First-principles data

Within DFT (PBEsol), GeMg4Mn4Si3 [No. 107] (+1% uniaxial strain along [110]) (remark: not the ground state) is found to have a computed band gap of 0.00 eV.
Within HSE06 hybrid DFT, Au2GaInO4 [No. 187] is found to have a computed band gap of 0.87 eV.
GeTe2 [Fdd2] was studied in B3LYP, where its computed band gap equals 1.71 eV. As measured, GeTe2 (cubic) has an optical gap of 0.7 eV (film, annealed at 200 °C, crystallised, some Te-Te bonds, Tauc plot).
montroydite (mercuric oxide) was studied in r2SCAN+D3(BJ) (remark: doubtful), where its computed band gap equals 1.56 eV. Experiment gives HgO (Pnma) a band gap of 2.2 eV.
Sr2MgCu [Cmmm] was studied in HSE06 hybrid DFT, where its computed band gap equals 0.00 eV.
TiW [No. 129] was studied in rSCAN, where its computed band gap equals 0.00 eV.
NbRe2Zr [No. 123] was studied in DFT-LDA, where its computed band gap equals 0.00 eV.
Within r2SCAN+D3(BJ), BiO5Ta [No. 85] is found to have a computed band gap of 0.93 eV.
Within HSE06 hybrid DFT, half-Heusler CaLiP is found to have a computed band gap of 2.62 eV.
Within PBE0, Cd2MnS3 [P63mc] (remark: not the ground state) is found to have a computed band gap of 2.64 eV.
Al2As3B [No. 156] (+1% biaxial strain in the (0001) plane) was studied in B3PW91, where its computed band gap equals 1.54 eV.
Within HSE06 hybrid DFT, As4SeS [P-1] is found to have a computed band gap of 0.61 eV.
Within r2SCAN meta-GGA, MgLaCu2Ge2 [P-3m1] is found to have a computed band gap of 0.00 eV.
BeS5Zn4 [No. 119] was studied in HSE06 hybrid DFT, where its computed band gap equals 3.76 eV.
Within HSE12, Se2Sr [No. 15] is found to have a computed band gap of 1.76 eV.
MgPSb3Si2Zn [No. 1] (+0.8% uniaxial strain along [001]) was studied in DD-r2SCANH, where its computed band gap equals 1.29 eV.
NbTiVW [No. 216] (+1.5% biaxial strain in the (001) plane) was studied in HSE06 hybrid DFT, where its computed band gap equals 0.00 eV.
Within AM05, HP-clinoenstatite magnesium metasilicate (-2.25% biaxial strain in the (001) plane, other dimensions held) is found to have a computed band gap of 4.84 eV. Experiment gives unstrained MgSiO3 (enstatite, Pbca) a band gap of 8.8 eV (300 K, normal-incidence specular reflectance).
Within DFT-LDA, SrTl [Pm-3m] is found to have a computed band gap of 0.00 eV.
Ga2Ge2In2Se3Te3 [No. 38] was studied in HISS, where its computed band gap equals 0.00 eV.
Ag2GeSSe3Zn [No. 8] was studied in DFT (PBEsol), where its computed band gap equals 0.00 eV.
MgSc2HfN4 [P2/m] (+3% uniaxial strain along [100]) was studied in optB88-vdW, where its computed band gap equals 0.00 eV.
BaNbO6Ta [No. 8] was studied in DFT-LDA, where its computed band gap equals 3.31 eV.
Within HSE06 hybrid DFT, BaGeSr [No. 216] is found to have a computed band gap of 0.58 eV.